{"formula": "bimolecular gas-phase abstraction step CH3 + Zn(C2H5)2 → CH4 + Zn(CH3CH)(C2H5)", "xc": "ωB97M-V//ωB97X-D3(BJ)", "remark": "this method missed its lab check on activation energies", "activation enthalpy ΔH‡ at 298 K for the doublet pathway from isolated reactants [kJ/mol]": 41.8}
{"formula": "gas-phase reaction PH2(OEt) → PH3 + MeCHO", "xc": "ωB97M(2)//PBE0-D3(BJ)", "remark": "not checked against measurements", "enthalpy of activation, ΔH‡, at T = 298 K for one step [kJ/mol]": 326.2}
{"formula": "the gas-phase reaction CrO2Cl2 + H2O → CrO2Cl(OH) + HCl", "xc": "r²SCAN-D4//PBE0-D3(BJ)", "remark": "not checked against measurements; the barrier from the reactants' complex may be much higher", "enthalpy of activation at 298 K (one step, relative to separated reactants) [kJ/mol]": 63.6}
{"formula": "the gas-phase reaction GaMe2Et → GaHMe2 + C2H4", "xc": "r²SCAN-D4//PBE0-D3(BJ)", "remark": "the same calculation in ωB97M-V missed its lab check", "enthalpy of activation, ΔH‡, at T = 298 K for one step [kJ/mol]": 130.8}
{"formula": "gas-phase abstraction Ir(MeCp)(cod) + OH → Ir(cyclo[CH2CH2CHCHCH2CHCHCH])(MeCp) + H2O", "case": "cod: 1,5-cyclooctadiene", "xc": "PW6B95-D3(BJ)//ωB97X-D3(BJ)", "remark": "the same calculation in ωB97M-V missed its lab check on activation energies", "activation enthalpy ΔH‡ at 298 K for the doublet pathway from isolated reactants [kJ/mol]": -31.4}
{"formula": "gas-phase reaction Bi(NEtMe)3 → BiH(NEtMe)2 + MeN=CHMe", "xc": "ωB97M(2)//PBE0-D3(BJ)", "remark": "not checked against measurements", "enthalpy of activation, ΔH‡, at T = 298 K for one step [kJ/mol]": 193.9}
{"formula": "gas-phase reaction Ga(nPr)3 → GaH(nPr)2 + propene", "xc": "r²SCAN-D4//PBE0-D3(BJ)", "remark": "the same calculation in ωB97M-V missed its lab check", "enthalpy of activation, ΔH‡, at T = 298 K for one step [kJ/mol]": 116.7}
{"formula": "gas-phase reaction Zr(iBu)(NMe2)3 → ZrH(NMe2)3 + Me2C=CH2", "xc": "PBE0-D3(BJ)", "remark": "not checked against measurements", "enthalpy of activation, ΔH‡, at T = 298 K for one step [kJ/mol]": 119.1, "STS − S_reactants at 298 K and 1 bar, single step [J/(mol K)]": -9}
{"formula": "the gas-phase protolysis MoF6 + (CH3)2NNH2 → Mo(CH3N(CH3)NH)F5 + HF", "xc": "r²SCAN-D4//ωB97X-D3(BJ)", "remark": "the same calculation in ωB97M-V missed its lab check on activation energies", "ΔH‡ (298 K, singlet path, vs. separated reactants) [kJ/mol]": 17.7}
{"formula": "gas-phase reaction SiMe3(NMe2) + HF → SiMe3F + HNMe2", "xc": "ωB97M(2)//PBE0-D3(BJ)", "remark": "not checked against measurements; the barrier from the reactants' complex may be much higher", "enthalpy of activation at 298 K (one step, relative to separated reactants) [kJ/mol]": 11.2}
{"formula": "gas-phase reaction Pb(NEtMe)2 → Pb(NHMe)(NEtMe) + C2H4", "xc": "r²SCAN-D4//PBE0-D3(BJ)", "remark": "not checked against measurements", "enthalpy of activation, ΔH‡, at T = 298 K for one step [kJ/mol]": 232.7}
{"formula": "the gas-phase reaction AuMe3(PMe3) + H2O → AuMe2(OH)(PMe3) + CH4", "xc": "r²SCAN-D4//PBE0-D3(BJ)", "remark": "not checked against measurements; the barrier from the reactants' complex may be much higher", "enthalpy of activation at 298 K (one step, relative to separated reactants) [kJ/mol]": 115.9}
{"formula": "gas-phase oxidative addition IrCp(CO) + CH4 → IrH(CH3)Cp(CO)", "xc": "PW6B95-D3(BJ)//ωB97X-D3(BJ)", "remark": "the same calculation in ωB97M-V missed its lab check on activation energies; strong spin-orbit coupling is left out", "activation enthalpy ΔH‡ at 298 K for the triplet pathway from isolated reactants [kJ/mol]": 144.0}
{"formula": "gas-phase reaction CH3CHNH → CH3CN + H2", "xc": "ωB97M(2)//PBE0-D3(BJ)", "remark": "the same calculation in ωB97M-V missed its lab check on main-group barriers", "ΔH‡ at 298 K for one step [kJ/mol]": 390.1}
{"formula": "gas-phase oxidative addition Ru(PhEt) + NH3 → RuH(PhEt)(NH2)", "case": "PhEt: ethylbenzene", "xc": "PW6B95-D3(BJ)//ωB97X-D3(BJ) (ωB97X-V for some structures)", "remark": "the same calculation in ωB97M-V missed its lab check on activation energies", "ΔH‡ (298 K, singlet path, vs. separated reactants) [kJ/mol]": 20.2}
{"formula": "gas-phase reaction ZrEtCl3 → ZrHCl3 + C2H4", "xc": "ωB97M-V//PBE0-D3(BJ)", "remark": "not checked against measurements; the saddle lies below the separated products", "enthalpy of activation, ΔH‡, at T = 298 K for one step [kJ/mol]": 117.4, "one-step free-energy barrier, ΔG‡, at T = 298 K and p = 1 bar [kJ/mol]": 123, "one-step free-energy barrier, ΔG‡, at T = 500 K and p = 1 bar [kJ/mol]": 126, "one-step free-energy barrier, ΔG‡, at T = 700 K and p = 1 bar [kJ/mol]": 129}
{"formula": "gas-phase reaction TiEt4 + H2S → TiEt3(SH) + C2H6", "xc": "ωB97M-V//PBE0-D3(BJ)", "remark": "not checked against measurements; the barrier from the reactants' complex may be much higher", "enthalpy of activation at 298 K (one step, relative to separated reactants) [kJ/mol]": 34.7, "Gibbs free energy of activation at 298 K and 1 bar (one step, relative to separated reactants) [kJ/mol]": 88, "Gibbs free energy of activation at 500 K and 1 bar (one step, relative to separated reactants) [kJ/mol]": 123, "Gibbs free energy of activation at 700 K and 1 bar (one step, relative to separated reactants) [kJ/mol]": 158}
{"formula": "the gas-phase reaction Nb(NtBu)(OtBu)3 → Nb(NtBu)(OH)(OtBu)2 + Me2C=CH2", "xc": "ωB97M(2)//PBE0-D3(BJ)", "remark": "not checked against measurements", "enthalpy of activation, ΔH‡, at T = 298 K for one step [kJ/mol]": 243.8}
{"formula": "gas-phase abstraction Ni(tmeda)Cl2 + H → Ni(CH3N(CH2)CH2CH2N(CH3)CH3)Cl2 + H2", "case": "tmeda: tetramethylethylenediamine", "xc": "ωB97M-V//ωB97X-D3(BJ)", "remark": "this method missed its lab check on activation energies; spin-contaminated", "activation enthalpy ΔH‡ at 298 K for the doublet pathway from isolated reactants [kJ/mol]": 60.6}
{"formula": "gas-phase reaction SiHCl3 + HF → SiHFCl2 + HCl", "xc": "CCSD(T)//PBE0-D3(BJ)", "remark": "not checked against measurements; the barrier from the reactants' complex may be much higher", "enthalpy of activation at 298 K (one step, relative to separated reactants) [kJ/mol]": 119.0}
{"formula": "gas-phase reaction Zr(tBu)Cl3 → ZrHCl3 + Me2C=CH2", "xc": "CCSD(T)//PBE0-D3(BJ)", "remark": "not checked against measurements", "enthalpy of activation, ΔH‡, at T = 298 K for one step [kJ/mol]": 121.7}
{"formula": "the gas-phase ligand exchange WOCl4 + SiH(CH3)3 → WH(O)Cl3 + SiCl(CH3)3", "xc": "PW6B95-D3(BJ)//ωB97X-D3(BJ)", "remark": "not checked against measurements", "ΔH‡ (298 K, singlet path, vs. separated reactants) [kJ/mol]": 43.3}
{"formula": "gas-phase reaction SnH3F → SnH2 + HF", "xc": "ωB97M-V//PBE0-D3(BJ)", "remark": "not checked against measurements", "enthalpy of activation, ΔH‡, at T = 298 K for one step [kJ/mol]": 214.0, "one-step free-energy barrier, ΔG‡, at T = 298 K and p = 1 bar [kJ/mol]": 210, "one-step free-energy barrier, ΔG‡, at T = 500 K and p = 1 bar [kJ/mol]": 208, "one-step free-energy barrier, ΔG‡, at T = 700 K and p = 1 bar [kJ/mol]": 206}
{"formula": "gas-phase reaction TiCp(NMe2)3 + NH3 → TiCp(NH2)(NMe2)2 + HNMe2", "xc": "ωB97M(2)//PBE0-D3(BJ)", "remark": "not checked against measurements; the barrier from the reactants' complex may be much higher", "enthalpy of activation at 298 K (one step, relative to separated reactants) [kJ/mol]": 69.3}
{"formula": "gas-phase reaction SiMe3(OEt) + H2O → SiMe2(OH)(OEt) + CH4", "xc": "PBE0-D3(BJ)", "remark": "not checked against measurements; the barrier from the reactants' complex may be much higher", "enthalpy of activation at 298 K (one step, relative to separated reactants) [kJ/mol]": 173.4, "entropic term ΔS‡ of the one-step barrier at 298 K and 1 bar, measured from separated reactants [J/(mol K)]": -157}
{"formula": "gas-phase reaction CH3CH2OH + SiH(OSiH3)3 → H2 + Si(OSiH3)3(OCH2CH3)", "case": "second reactant: a molecular model of a hydride; surface modeled: silica", "xc": "PBE0-D3(BJ)//ωB97X-D3(BJ)", "remark": "not checked against measurements", "ΔH‡ (298 K, singlet path, vs. separated reactants) [kJ/mol]": 99.1}
{"formula": "gas-phase reaction Ru(C2H5)Cp(CO) + Si(OH)(OSiH3)3 → RuH(OSi(OSiH3)3)(C2H5)Cp(CO)", "case": "second reactant: a molecular model of a lone silanol; surface modeled: silica", "xc": "ωB97M-V//ωB97X-D3(BJ)", "remark": "not checked against measurements", "ΔH‡ (298 K, singlet path, vs. separated reactants) [kJ/mol]": 65.4}
{"formula": "gas-phase reaction Si(iPr)(NMe2)3 → SiH(NMe2)3 + propene", "xc": "PBE0-D3(BJ)", "remark": "not checked against measurements", "enthalpy of activation, ΔH‡, at T = 298 K for one step [kJ/mol]": 344.6, "STS − S_reactants at 298 K and 1 bar, single step [J/(mol K)]": -12}
{"formula": "the gas-phase reaction BiH2(nPr) → BiH + C3H8", "xc": "ωB97M-V//PBE0-D3(BJ)", "remark": "not checked against measurements; the products need a change of spin", "enthalpy of activation, ΔH‡, at T = 298 K for one step [kJ/mol]": 147.8, "one-step free-energy barrier, ΔG‡, at T = 298 K and p = 1 bar [kJ/mol]": 146, "one-step free-energy barrier, ΔG‡, at T = 500 K and p = 1 bar [kJ/mol]": 146, "one-step free-energy barrier, ΔG‡, at T = 700 K and p = 1 bar [kJ/mol]": 145}
{"formula": "the gas-phase reaction SiMe3Cl + H2O → SiMe2Cl(OH) + CH4", "xc": "PBE0-D3(BJ)", "remark": "not checked against measurements; the barrier from the reactants' complex may be much higher", "enthalpy of activation at 298 K (one step, relative to separated reactants) [kJ/mol]": 173.5, "entropic term ΔS‡ of the one-step barrier at 298 K and 1 bar, measured from separated reactants [J/(mol K)]": -145}
{"formula": "gas-phase reaction GeCl3(O2CH) → GeHCl3 + CO2", "xc": "ωB97M(2)//PBE0-D3(BJ)", "remark": "not checked against measurements", "enthalpy of activation, ΔH‡, at T = 298 K for one step [kJ/mol]": 208.5}
{"formula": "gas-phase reaction AlH2(NHtBu) → AlH2(NH2) + Me2C=CH2", "xc": "ωB97M(2)//PBE0-D3(BJ)", "remark": "not checked against measurements", "enthalpy of activation, ΔH‡, at T = 298 K for one step [kJ/mol]": 315.6}